First-principles data

T-phase (P42/nmc) ZrO2 (101) film with 6 layers of metal ions and vacuum on both sides, indexed on a 3.6 × 3.6 × 5.2 Å cell, bare, doped with 1 Si for Zr per 45 Å² cell, dopants in the outermost cation layer by r2SCAN+rVV10 (remark: not checked against measurements) -> mean effective coordination number of Si 3.9, mean bond length of Si 1.640 Å, mean Bader charge of Si 3.19 e, mean change in the bond vectors far from the dopants 0.01 Å
a free-standing (100) film of 6 cation layers cut from polar orthorhombic (Pca21) HfO2, polar axis c, 1×2 cell, bare, doped with 1 Si for Hf per 51 Å² cell, dopants in the outermost cation layer by r2SCAN+rVV10 (remark: not checked against measurements; the doped film is only metastable) -> mean effective coordination number of Si 4.0, mean bond length of Si 1.675 Å, mean Bader charge of Si 3.18 e, mean change in the bond vectors far from the dopants 0.02 Å